First-principles data

Cu (Fm-3m), cleavage through a sheet of Ta on Cu sites in the (111) plane, 4.52 Ta per nm² or 1 per 4 primitive cells of the plane, neutral cell, cut between atomic planes 2.06 Å apart by RPBE on rescaled r2SCAN geometries (remark: not checked against measurements) => change in the rigid work of separation per Ta atom (from the pure crystal's) 0.34 eV, peak traction (in rigid separation, estimated at r2SCAN's peak opening) 18.9 GPa, relative change in the peak traction (from the pure crystal's, estimated at r2SCAN's peak opening) 8.9 %